Computed values

reaction Cu(dmap)2* → Cu(CH3N(CH3)CH2CH(CH2)O)(dmap)* + H* on Al-terminated θ-CuAl2(001) precovered with 21.9 Cu per nm², 1.83 nm² cell, dmap: 1-dimethylamino-2-propoxide by rev-vdW-DF2 (remark: this method missed its lab check on clean surfaces' barriers; the layer has a lower arrangement that the search missed; the surface itself rearranges; the layer is metastable; the clean surface was searched harder than the layer) -> transition-state destabilisation relative to the clean surface, both energies referenced to the gas (positive = less stable) 0.57 eV
surface reaction SiH3CH3* → CH3* + SiH3* over Si-terminated C54-phase TiSi2(111) pre-covered by 1.7 adsorbed C6H6 per square nanometre, 1.82 nm² surface supercell by rev-vdW-DF2 (remark: this method missed its lab check on clean surfaces' barriers; it binds differently on the clean surface; the clean surface's cell may differ in width) -> transition-state destabilisation relative to the clean surface, both energies referenced to the gas (positive = less stable) -0.04 eV
aluminum-assisted abstraction MoO2Cl2* + Al* → MoO2Cl* + AlCl* on Mo(321) precovered with 5.4 Al per nm², 1.11 nm² surface supercell by r2SCAN+rVV10//rev-vdW-DF2 (remark: the same calculation in rev-vdW-DF2 missed its lab check on clean surfaces' barriers) -> transition-state destabilisation relative to the clean surface, both energies referenced to the gas (positive = less stable) 1.74 eV
elementary step HCOOH* → HCOO* + H* on PF3-covered Rh(111) with 3.0 preadsorbed PF3 per nm², 1.01 nm² surface supercell by RPBE//rev-vdW-DF2 (remark: the clean surface's value is doubtful) -> transition-state destabilisation relative to the clean surface, both energies referenced to the gas (positive = less stable) 0.15 eV
reaction Ru(cymene)(chd)* → Ru(chd)* + cymene* on Ru(0001) precovered with 5.0 O per nm², 1.59 nm² cell, chd: 1,3-cyclohexadiene, cymene: p-cymene by optB88-vdW//rev-vdW-DF2 (remark: the same calculation in rev-vdW-DF2 missed its lab check on clean surfaces' barriers; the clean surface's value is doubtful; DFT didn't follow the whole path) -> transition-state destabilisation relative to the clean surface, both energies referenced to the gas (positive = less stable) 0.24 eV
dissociation of adsorbed Ir(acac)(CO)2 into adsorbed Ir(acac)(CO) and CO on Ir(211) holding 2.2 Si adatoms per nm², 1.82 nm² cell, acac: acetylacetonate by optB88-vdW//rev-vdW-DF2 (remark: the same calculation in rev-vdW-DF2 missed its lab check on clean surfaces' barriers; it binds differently on the clean surface) -> transition-state destabilisation relative to the clean surface, both energies referenced to the gas (positive = less stable) 1.02 eV
the reaction WOCl4* + Si* → WOCl3* + SiCl* on Si-terminated tetragonal WSi2(112) precovered with 14.5 Si per nm², 1.24 nm² cell by rev-vdW-DF2 (remark: this method missed its lab check on clean surfaces' barriers; the surface itself rearranges; the search may have missed a lower arrangement of the layer; the clean surface was searched harder than the layer; only an estimate, as no saddle converged) -> transition-state destabilisation relative to the clean surface, both energies referenced to the gas (positive = less stable) 0.80 eV
surface reaction SiH2Cl2* → SiH2Cl* + Cl* on CsCl-type RuSi (110), Ru/Si-terminated, carrying 14.4 Si per nm² beforehand, 0.97 nm² surface supercell by r2SCAN+rVV10//rev-vdW-DF2 (remark: the same calculation in rev-vdW-DF2 missed its lab check on clean surfaces' barriers; it binds differently on the clean surface) -> transition-state destabilisation relative to the clean surface, both energies referenced to the gas (positive = less stable) 1.50 eV
SiHCl3(a) → SiCl3(a) + H(a) on Si-terminated Mo3Si(110) predosed to a coverage of 11.8 N atoms/nm², 1.35 nm² surface supercell by optB88-vdW//rev-vdW-DF2 (remark: the same calculation in rev-vdW-DF2 missed its lab check on clean surfaces' barriers; the layer has a lower arrangement that the search missed; the surface itself rearranges; counts from the reactant's rearranged layer; may include a further rebuilding of the surface; it binds differently on the clean surface; the clean surface's value is doubtful) -> transition-state destabilisation relative to the clean surface, both energies referenced to the gas (positive = less stable) 0.51 eV
reaction Si2Cl6* → 2 SiCl3* on Ni/Si-terminated NiSi(111) precovered with 1.9 acac per nm², 1.54 nm² cell, acac: acetylacetonate by r2SCAN+rVV10//rev-vdW-DF2 (remark: the same calculation in rev-vdW-DF2 missed its lab check on clean surfaces' barriers; DFT didn't follow the whole path; the clean surface's cell may differ in width; the clean surface's value is doubtful; further bonds break past the saddle; it binds differently on the clean surface) -> transition-state destabilisation relative to the clean surface, both energies referenced to the gas (positive = less stable) 0.49 eV
elementary step Co(CH2CHCH2)(CO)3* → Co(CH2CHCH2)(CO)2* + CO* on CoSi(100) (Co/Si termination) precovered with 6.4 Cl per nm², 1.56 nm² surface supercell by optB88-vdW//rev-vdW-DF2 (remark: the same calculation in rev-vdW-DF2 missed its lab check on clean surfaces' barriers; the barrier may be too high, as the path starts above the reactants' lowest state; the saddle has no imaginary mode on a rigid slab; the surface itself rearranges; the layer rearranges into a higher form than its reference, and a lower one may exist; the clean surface's value is doubtful) -> transition-state destabilisation relative to the clean surface, both energies referenced to the gas (positive = less stable) 1.98 eV
reaction Ni(CH2CHCH2)(Cp)* → Ni(Cp)* + CH2CHCH2* on Al/Ni-terminated NiAl(110) precovered with 5.3 CH3 per nm², 0.94 nm² surface supercell by rev-vdW-DF2 (remark: this method missed its lab check on clean surfaces' barriers; DFT didn't follow the whole path; the clean surface's value is doubtful; it binds differently on the clean surface) -> transition-state destabilisation relative to the clean surface, both energies referenced to the gas (positive = less stable) -0.16 eV
SiH3CH3(a) → SiH2CH3(a) + H(a) on Si-terminated t-MoSi2(112) predosed to a coverage of 5.6 I atoms/nm², 1.24 nm² surface supercell by rev-vdW-DF2 (remark: this method missed its lab check on clean surfaces' barriers; the barrier may be far too high, as the path may not begin at the reactant's lowest pose; the surface itself rearranges; the layer rearranges into a higher form than its reference, and a lower one may exist; the search may have missed a lower arrangement of the layer; it binds differently on the clean surface) -> transition-state destabilisation relative to the clean surface, both energies referenced to the gas (positive = less stable) 0.71 eV
the reaction SiH3CH3* → CH3* + SiH3* on Si-terminated TaSi2(10-12) precovered with 15.7 F per nm², 1.53 nm² cell by optB88-vdW//rev-vdW-DF2 (remark: the same calculation in rev-vdW-DF2 missed its lab check on clean surfaces' barriers; the layer has a lower arrangement that the search missed; the barrier may be too high, as the path starts above the reactants' lowest state; the surface itself rearranges; counts from the reactant's rearranged layer; the top may be too high, as its layer is in a higher form than the reactant's; the search may have missed a lower arrangement of the layer; may include a further rebuilding of the surface; the clean surface's value is doubtful) -> transition-state destabilisation relative to the clean surface, both energies referenced to the gas (positive = less stable) 0.74 eV
Al(CH3)3F(a) → Al(CH3)3(a) + F(a) on Al-terminated Al3Ta(110) predosed to a coverage of 8.6 C atoms/nm², 1.4 nm² surface supercell by r2SCAN+rVV10//rev-vdW-DF2 (remark: the same calculation in rev-vdW-DF2 missed its lab check on clean surfaces' barriers; the layer has a lower arrangement that the search missed; the surface itself rearranges; counts from the reactant's rearranged layer; may include a further rebuilding of the surface; the clean surface's value is doubtful; further bonds break past the saddle) -> transition-state destabilisation relative to the clean surface, both energies referenced to the gas (positive = less stable) -0.84 eV
Si2H6* → SiH3SiH2* + H* on NbSi2(10-12), Si-terminated, 7.8 CH3 nm⁻² precoverage, 1.53 nm² surface supercell by optB88-vdW//rev-vdW-DF2 (remark: the same calculation in rev-vdW-DF2 missed its lab check on clean surfaces' barriers; the surface itself rearranges; the layer rearranges into a higher form than its reference, and a lower one may exist; may include a further rebuilding of the surface; only an estimate, as no saddle converged; it binds differently on the clean surface) -> transition-state destabilisation relative to the clean surface, both energies referenced to the gas (positive = less stable) 0.82 eV